{"formula": "B1 Ca2 Ni9", "sg": "P6/mmm, hexagonal", "xc": "r2SCAN meta-GGA", "remark": "the magnetic order is undecided", "total magnetic moment per atom [μB per atom]": 0.26}
{"formula": "Al8 Hf1 Ni6 Pt4 Zn1(1110)", "sg": "I4/mmm, tetragonal", "xc": "r2SCAN meta-GGA", "remark": "on (1 1 10), C next to Hf, H to Hf and Pt", "CH4 dissociation barrier starting from the gas-phase molecule at the r2SCAN level [eV]": 0.53, "DFT-r2SCAN reaction barrier for CH4 dissociation from the adsorbed molecular precursor [eV]": 0.83, "CH4 dissociation TS energy (r2SCAN) [eV]": 0.53}